Simulation summary

We ran r2SCAN+U on orthorhombic La$_{3}$Fe$_{4}$O$_{12}$ [Pmm2, no. 25] and found that its formation enthalpy is -2.40 eV per atom.
When tetragonal LiCdAlP$_{2}$ [P-4m2, no. 115] is calculated with r2SCAN+rVV10, the volume per atom is 19.0 Å³ per atom.
When orthorhombic TiTaN$_{3}$ [Pnma, no. 62] is calculated with HSE06 hybrid DFT, the calculated lowest direct bandgap is 1.70 eV.
We ran r2SCAN meta-GGA on orthorhombic AlP$_{2}$O$_{5}$N [Fmm2, no. 42] and found that its magnetization M is 0.00 μB/atom.
We ran r2SCAN meta-GGA on VMoSi4 [P4/mmm] and found that its incompressibility is 203 GPa.
We ran DFT (PBE) on LuRh [Pm-3m] and found that its formation enthalpy is -0.93 eV per atom.
We ran DFT (PBE) on tetragonal MgZrNi$_{2}$Sb$_{2}$ [P-4m2, no. 115] and found that its theoretical density is 6.88 g cm⁻³, its E$_{compound}$ − E$_{competing}$ phases is -85 meV per atom and its cohesive energy of the solid is 4.38 eV per atom.
We ran r2SCANh on Sr4Lu6O13 [P21/m] and found that its formation enthalpy is -3.54 eV per atom.
When cubic MnNiBe$_{2}$ [Fm-3m, no. 225] is calculated with r2SCAN meta-GGA, the largest site-resolved magnetic moment is 3.15 μ_B, the J$_{s}$ is 1.01 T, the unsigned degree of spin polarisation at E$_{F}$ is 50 % and the ferromagnetic stabilization energy relative to the lowest competing magnetic order is 99 meV per magnetic atom.
We ran r2SCAN meta-GGA on monoclinic OsOF$_{3}$ [Cc, no. 9] and found that its formation enthalpy is -1.74 eV per atom.
When tetragonal NaCu$_{2}$VSe$_{4}$ [P-42m, no. 111] is calculated with r2SCAN meta-GGA, the formation enthalpy is -0.73 eV per atom.
When orthorhombic manganese tellurite (MnTeO$_{3}$) [Pnma, no. 62] is calculated with r2SCAN meta-GGA, the theoretical density is 5.91 g cm⁻³, the E$_{compound}$ − E$_{competing}$ phases is 91 meV per atom and the cohesive energy of the solid is 4.24 eV per atom.
When Eu2Ir2AsP [Pmc21] is calculated with r2SCAN meta-GGA, the formation enthalpy is -1.08 eV per atom.
When tetragonal Na$_{3}$AuO$_{3}$ [P4$_{2}$/mnm, no. 136] is calculated with DD-r2SCANH with spin-orbit coupling, the smallest vertical gap relative to the band gap E$_{g}$, both from DD-r2SCANH is 0.09 eV.
When orthorhombic Ta$_{3}$MoSiP$_{3}$ [Pmm2, no. 25] is calculated with r2SCAN+rVV10, the formation enthalpy is -0.83 eV per atom.
We ran r2SCAN meta-GGA on SbOF [Pnma] and found that its theoretical density is 4.53 g cm⁻³ and its cohesive energy of the solid is 3.98 eV per atom.
When monoclinic V$_{3}$Si$_{5}$P [C2, no. 5] is calculated with r2SCAN meta-GGA, the theoretical density is 4.84 g cm⁻³, the E$_{compound}$ − E$_{competing}$ phases is 43 meV per atom, the cohesive energy of the solid is 5.00 eV per atom and the total density of states (TDOS) at E$_{F}$ is 0.42 per eV per atom.
We ran r2SCAN meta-GGA on Sc2NbVC4 [Pmmn] and found that its theoretical density is 5.20 g cm⁻³, its cohesive energy of the solid is 6.85 eV per atom and its total density of states (TDOS) at E$_{F}$ is 0.20 per eV per atom.
When Mn3Rh [Pmma] is calculated with r2SCAN meta-GGA, the largest site-resolved magnetic moment is 3.80 μ_B, the J$_{s}$ is 0.00 T, the unsigned degree of spin polarisation at E$_{F}$ is 0.0 % and the ferromagnetic stabilization energy relative to the lowest competing magnetic order is -265 meV per magnetic atom. In experiments on Mn3Rh (Pm-3m), the ordered moment is 3.5 μB (for Mn, triangular structure, neutron diffraction).
We ran r2SCAN+rVV10 on FeC2N4H2 [Pnnm] and found that its theoretical density is 2.45 g cm⁻³, its E$_{compound}$ − E$_{competing}$ phases is 180 meV per atom and its cohesive energy of the solid is 4.90 eV per atom.
We ran r2SCAN meta-GGA on orthorhombic Cr$_{2}$SiB$_{2}$ [Cmmm, no. 65] and found that its formation enthalpy is -0.33 eV per atom.
When Au2AsS2 [C2/m] is calculated with r2SCAN+rVV10, the calculated band-gap energy is 0.90 eV.
We ran r2SCAN meta-GGA on MnFe3Rh4 [Im-3m] and found that its volume per atom is 13.6 Å³ per atom.
We ran r2SCAN meta-GGA on monoclinic Cs$_{7}$KPdP [Pm, no. 6] and found that its formation enthalpy is -0.16 eV per atom.
We ran r2SCAN+rVV10 on triclinic ordered LaI$_{2.25}$Br$_{0.75}$ [P1, no. 1] and found that its formation enthalpy is -1.88 eV per atom.
When orthorhombic BeSiO$_{3}$ [C222$_{1}$, no. 20] is calculated with r2SCAN0, the magnetization M is 0.00 μB/atom.
We ran r2SCAN+rVV10 on CsPO3 [Pca21] and found that its formation enthalpy is -2.48 eV per atom. Experimentally, CsPO3 (phase not stated) has a formation enthalpy of -296.7 kcal/mol (298 K).
When SbO2F [Cmc21] is calculated with r2SCAN+rVV10, the E$_{compound}$ − E$_{competing}$ phases is 32 meV per atom.
We ran r2SCAN+rVV10 on hexagonal potassium auride (KAu) [P6$_{3}$/mmc, no. 194] and found that its formation enthalpy is -0.26 eV per atom.
When Mg2Si [Cmc21] is calculated with DFT (PBE), the magnetization M is 0.00 μB/atom.
We ran r2SCAN+rVV10 on BaNiF4 [Cmc21] and found that its formation enthalpy is -3.28 eV per atom.
When Ca2MnS3 [P-3m1] is calculated with r2SCAN meta-GGA, the magnetization M is 0.00 μB/atom.